DFT results

Li2S5Si2 in I-4, No. 82
functional: r2SCAN meta-GGA
formation energy from the elements: -0.99 eV atom⁻¹

KCo2F6 in F-43m
functional: r²SCAN+U
V/N: 13.7 Å³ per atom

BaCo4O8 in R-3, No. 148
functional: r²SCAN+U
V/N: 12.0 Å³ per atom

K2Mn3I8 in R-3m
functional: r²SCAN+U+rVV10
theoretical Eg: 3.17 eV